DFT results

cadmium diarsenide (I4122, #98), (001) biaxial strain, ε = -2.4%; B3LYP (remark: doubtful: the step to a band edge, which was taken from another method's bands, may not hold here); theoretical band gap: 1.1 eV [observed: unstrained CdAs2 (tetragonal, I4122): band gap 1.0 eV]
Ca3PbSe4 (Pm-3m, #221); DFT-PBEsol; hole mass (harmonic mean over directions): 0.104 m_e; shear modulus (Hill average): 31.56 GPa; Young's modulus (Hill average): 78.98 GPa; highest zone-centre vibration of the computed cell: 179.4 cm⁻¹; Poisson's ratio (Hill average): 0.251; longitudinal speed of sound in a polycrystal: 4.321 km/s